Pb4 S3 Se2 Sn1(010) surface in Cm, film thickness 4.2 Å by vdW-DF-cx (remark: doubtful: it includes the strain energy of another functional's geometry) → E_surf 0.40 J m-2
Al3 Mo2 V2(0001) surface in R3̄m, film thickness 12.3 Å by SCAN+rVV10 (remark: doubtful: it includes the strain energy of another functional's geometry) → E_surf 2.38 J m-2
Sc2CrC2 in C2/m, (001) surface, 22.0 Å film by PBEsol → E_surf 2.23 J m-2
MoPt2Si2Ge in Pmc21, (110) surface, 9.8 Å film by TM (remark: doubtful: it includes the strain energy of another functional's geometry) → E_surf 2.19 J m-2
SrPdP in P213, (001) surface, 12.7 Å film by BEEF-vdW (remark: doubtful: it includes the strain energy of another functional's geometry) → E_surf 0.92 J m-2
C4 Hf2 Nb1 V1(010) surface in C2/m, film thickness 7.9 Å by HSEsol (remark: doubtful: it includes the strain energy of another functional's geometry) → E_surf 3.52 J m-2
As1 Cu1 Ge1 S1(112̄0) surface in R3m, film thickness 9.6 Å by r²SCAN → E_surf 0.63 J m-2
F6 Hg1 Li1 Rb1(112̄0) surface in P312, film thickness 10.8 Å by LDA (remark: doubtful: it includes the strain energy of another functional's geometry) → E_surf 0.26 J m-2
Mn3 Ni2(001) surface in P4/mmm, film thickness 7.6 Å by HSE06 (remark: doubtful: it includes the strain energy of another functional's geometry) → E_surf 3.13 J m-2
AlB2-type MgB₂(101̄1) surface, film thickness 12.7 Å by r²SCAN → E_surf 1.90 J m-2
Pd3 Sc2 Sn2(112̄0) surface in R3m, film thickness 6.8 Å by PET-OMat-S (machine-learned potential) → E_surf 1.09 J m-2
Ru2AuAl3 in P4/mmm, (110) surface, 6.5 Å film by r²SCAN → E_surf 1.86 J m-2
Hf1 N3 Nb1 Ti1(112̄0) surface in P3m1, film thickness 9.3 Å by BLYP (remark: doubtful: it includes the strain energy of another functional's geometry) → E_surf 1.99 J m-2
Rh2 Y2 Zn1(010) surface in C2/c, film thickness 10.6 Å by HSE06 (remark: doubtful: it includes the strain energy of another functional's geometry) → E_surf 1.41 J m-2
cubic HgF₂(110) surface, film thickness 9.8 Å by MACE-MPA-0+D3(BJ) (machine-learned potential) → E_surf 0.56 J m-2
Co1 Sn1 Ti1(101̄0) surface in P6₃/mmc, film thickness 11.4 Å by r2SCAN-L (remark: doubtful: it includes the strain energy of another functional's geometry) → E_surf 1.76 J m-2
Rh1 Sn1 Zn1(110) surface in F4̄3m, film thickness 10.7 Å by PET-OMAD-S (machine-learned potential) → E_surf 1.13 J m-2
Mg1 N2 Zr1(110) surface in I4₁/amd, film thickness 14.1 Å by HISS (remark: doubtful: it includes the strain energy of another functional's geometry) → E_surf 2.96 J m-2
Cs2AgCuBr6 in I4/mmm, (100) surface, 14.8 Å film by MACE-MPA-0 (machine-learned potential) → E_surf 0.08 J m-2
Co4NiAl5 in P4/mmm, (110) surface, 4.0 Å film by MEAM (force field) → E_surf 1.42 J m-2
Al1 Ca2 F8(100) surface in C2/m, film thickness 8.8 Å by HISS (remark: doubtful: it includes the strain energy of another functional's geometry) → E_surf 0.60 J m-2
Mg2 S1 Se2 Zn1(100) surface in Cmc2₁, film thickness 18.5 Å by TM (remark: doubtful: it includes the strain energy of another functional's geometry) → E_surf 0.56 J m-2
Cu1 Ge1 Zr1(001) surface in Pnma, film thickness 14.6 Å by PBEsol → E_surf 2.28 J m-2
Ba1 O3 Zr1(101̄0) surface in R3̄c, film thickness 5.1 Å by HSE06 → E_surf 1.17 J m-2
Sc2MoSi2 in P4/mbm, (100) surface, 13.3 Å film by PBEsol → E_surf 2.42 J m-2
HfAuN in I4/mmm, (100) surface, 7.7 Å film by r²SCAN → E_surf 1.59 J m-2
Fe4 Pd2 Pt3(001) surface in C2/m, film thickness 7.7 Å by r²SCAN → E_surf 2.03 J m-2
Al1 B1 P2(100) surface in Pmn2₁, film thickness 15.5 Å by r²SCAN → E_surf 0.53 J m-2
FrCrSe2 in R3m, (11-20) surface, 3.9 Å film by r2SCAN+SOC → E_surf 0.19 J m-2
Co1 Rh5(101̄0) surface in P3̄m1, film thickness 6.9 Å by PBEsol → E_surf 2.73 J m-2
O6 Ta1 Ti2(001) surface in P4₂/mnm, film thickness 8.9 Å by r²SCAN → E_surf 1.25 J m-2
Cr1 Cs1 Se2(112̄0) surface in R3̄m, film thickness 9.6 Å by HISS (remark: doubtful: it includes the strain energy of another functional's geometry) → E_surf 0.39 J m-2